Computed values

| compound | space group | system | method | remark | result |
|---|---|---|---|---|---|
| NiFe2Se4(001) surface | No. 12 | film 5.2 angstroms in thickness | PBEsol+DMFT | - | largest screened d-shell local moment in the paramagnetic phase 0.557 Bohr magnetons; highest instantaneous on-site magnetic moment of the d electrons 1.887 Bohr magnetons; ratio of the quasiparticle effective mass to the band mass 1.499 |
| Ti6Al2O(0001) surface | No. 164 | film 9.3 angstroms in thickness | PBEsol+DMFT | - | largest screened d-shell local moment in the paramagnetic phase 0.504 Bohr magnetons; highest instantaneous on-site magnetic moment of the d electrons 1.708 Bohr magnetons; ratio of the quasiparticle effective mass to the band mass 1.398 |
| Mg4Ta3MnN8 | No. 166 | neutral Mg antisite on the Ta site (Mg_Ta), 32-atom supercell | PBEsol+DMFT | - | largest screened d-shell local moment in the paramagnetic phase 4.565 Bohr magnetons; highest instantaneous on-site magnetic moment of the d electrons 4.612 Bohr magnetons |
| VMnFeGa | F-43m | - | PBEsol+DMFT | - | largest screened d-shell local moment in the paramagnetic phase 1.320 Bohr magnetons; highest instantaneous on-site magnetic moment of the d electrons 2.394 Bohr magnetons; ratio of the quasiparticle effective mass to the band mass 2.141 |
| Cs2RbFeF6 | No. 225 | - | PBEsol+DMFT | - | largest screened d-shell local moment in the paramagnetic phase 4.808 Bohr magnetons; highest instantaneous on-site magnetic moment of the d electrons 4.826 Bohr magnetons |
| Pd3NiSb8 | No. 148 | neutral Sb antisite on the Pd site (Sb_Pd), 24-atom supercell | PBEsol+DMFT | - | largest screened d-shell local moment in the paramagnetic phase 0.046 Bohr magnetons; highest instantaneous on-site magnetic moment of the d electrons 0.981 Bohr magnetons |
| Ru2IrO6 | No. 164 | - | PBEsol+DMFT | - | largest screened d-shell local moment in the paramagnetic phase 0.107 Bohr magnetons; highest instantaneous on-site magnetic moment of the d electrons 1.276 Bohr magnetons; ratio of the quasiparticle effective mass to the band mass 1.083 |
| Ti4Mn4VFe3Al4 | No. 215 | - | PBEsol+DMFT | - | largest screened d-shell local moment in the paramagnetic phase 2.198 Bohr magnetons; highest instantaneous on-site magnetic moment of the d electrons 2.757 Bohr magnetons |
| WRh2Co(100) surface | No. 40 | film 8.5 angstroms in thickness | PBEsol+DMFT | - | largest screened d-shell local moment in the paramagnetic phase 0.636 Bohr magnetons; highest instantaneous on-site magnetic moment of the d electrons 1.574 Bohr magnetons; ratio of the quasiparticle effective mass to the band mass 1.591 |
| YNi11Si | No. 12 | - | PBEsol+DMFT | - | largest screened d-shell local moment in the paramagnetic phase 0.240 Bohr magnetons; highest instantaneous on-site magnetic moment of the d electrons 1.029 Bohr magnetons |
| Ni2GeO4 | No. 141 | Pt at the Ni position (Pt_Ni), 1-in-8 replacement | PBEsol+DMFT | - | largest screened d-shell local moment in the paramagnetic phase 1.884 Bohr magnetons; highest instantaneous on-site magnetic moment of the d electrons 1.915 Bohr magnetons |
| TiV3 | No. 225 | Mg at the Ti position (Mg_Ti), 1-in-8 replacement | PBEsol+DMFT | - | largest screened d-shell local moment in the paramagnetic phase 0.623 Bohr magnetons; highest instantaneous on-site magnetic moment of the d electrons 2.059 Bohr magnetons |
| Mg3MoN3(001) surface | No. 63 | film 4.4 angstroms in thickness | PBEsol+DMFT | - | largest screened d-shell local moment in the paramagnetic phase 0.194 Bohr magnetons; highest instantaneous on-site magnetic moment of the d electrons 1.728 Bohr magnetons |
| K2H2MnOF5 | No. 11 | S at the O position (S_O), 1-in-4 replacement | PBEsol+DMFT | not the ground state | largest screened d-shell local moment in the paramagnetic phase 3.920 Bohr magnetons; highest instantaneous on-site magnetic moment of the d electrons 3.969 Bohr magnetons |
| Mn3B4(100) surface | No. 71 | film 4.4 angstroms in thickness | PBEsol+DMFT | - | largest screened d-shell local moment in the paramagnetic phase 3.025 Bohr magnetons; highest instantaneous on-site magnetic moment of the d electrons 3.310 Bohr magnetons |
| MgV2P2O10 | No. 12 | - | PBEsol+DMFT | - | largest screened d-shell local moment in the paramagnetic phase 1.032 Bohr magnetons; highest instantaneous on-site magnetic moment of the d electrons 1.587 Bohr magnetons |
| Na2Te3Mo3O16 | No. 5 | neutral O vacancy (V_O) (site 3 of 8), 24-atom supercell | PBEsol+DMFT | - | largest screened d-shell local moment in the paramagnetic phase 0.896 Bohr magnetons; highest instantaneous on-site magnetic moment of the d electrons 1.657 Bohr magnetons |
| CoPtCu2(100) surface | No. 119 | film 5.5 angstroms in thickness | PBEsol+DMFT | - | largest screened d-shell local moment in the paramagnetic phase 1.828 Bohr magnetons; highest instantaneous on-site magnetic moment of the d electrons 1.944 Bohr magnetons |
| alpha-WO3 | No. 129 | Fe at the W position (Fe_W), x_Fe = 12.5% | PBEsol+DMFT | - | largest screened d-shell local moment in the paramagnetic phase 2.462 Bohr magnetons; highest instantaneous on-site magnetic moment of the d electrons 2.794 Bohr magnetons |
| IrRh2Ni5 | No. 139 | - | PBEsol+DMFT | - | largest screened d-shell local moment in the paramagnetic phase 0.373 Bohr magnetons; highest instantaneous on-site magnetic moment of the d electrons 1.248 Bohr magnetons |
| TiMoCu | P4/nmm | (100) surface, 4.7 Å film | PBEsol+DMFT | - | largest screened d-shell local moment in the paramagnetic phase 0.334 Bohr magnetons; highest instantaneous on-site magnetic moment of the d electrons 1.784 Bohr magnetons; ratio of the quasiparticle effective mass to the band mass 1.216 |
| CuBC4N4 | No. 215 | Zn at the C position (Zn_C), 1-in-16 replacement | PBEsol+DMFT | - | largest screened d-shell local moment in the paramagnetic phase 0.007 Bohr magnetons; highest instantaneous on-site magnetic moment of the d electrons 0.239 Bohr magnetons |
| LiZrMn2Se6 | No. 164 | neutral Se vacancy (V_Se) (next to 3 Zr), 30-atom supercell | PBEsol+DMFT | - | largest screened d-shell local moment in the paramagnetic phase 3.565 Bohr magnetons; highest instantaneous on-site magnetic moment of the d electrons 3.743 Bohr magnetons |
| Cr3HfTi2N6 | No. 156 | - | PBEsol+DMFT | - | largest screened d-shell local moment in the paramagnetic phase 2.690 Bohr magnetons; highest instantaneous on-site magnetic moment of the d electrons 2.962 Bohr magnetons |